Computed values

[HSEsol] La2Y2In2O (I4/mmm), on the lattice of La2Sc2In2O: calculated bandgap = 0.0 eV